HSE06 run on θ-Al2O3 [C2/m], Mg on Al's site, charge 0, spin 1/2, on the Al site with 6 O at a mean 1.93 Å, about C1 symmetry (remark: HSE06, which gave the structure, may spread the hole too far) finished: net spin on all the Al atoms = -0.01 electrons, net spin on all the Mg atoms = 0.00 electrons, net spin on all the O atoms = 1.02 electrons
HSE06 run on wurtzite AlN [No. 186], Mg_Al-Ge_Al associate, spin-1/2 center with charge -1 and roughly C1 symmetry (remark: this charge is never the stable one) finished: net spin on all the Al atoms = 0.18 electrons, net spin on all the Ge atoms = 0.28 electrons, net spin on all the Mg atoms = 0.00 electrons, net spin on all the N atoms = 0.54 electrons